Computed values

compound; case; functional; remark; I_IR per cell (E ⊥ surface) [km/mol]
low-cristobalite SiO₂(101) (single-silanol coverage: 4.9 nm⁻²); "band of the bend of OH bonded to Si (mixed with the bend of CH bonded to two C and Hf; Si-O stretch of OH bonded to Si; the lower in wavenumber of 2 such; one mode per cell) at the reacting site before the step O-Hf(C5H5)2Cl* + H2O → O-Hf(C5H5)2(OH)* + HCl (earlier: HfCp2Cl2 binds at O-H and loses Cl as HCl), simulation cell of 1.6 nm²"; r2SCAN+rVV10; not checked against measurements; 19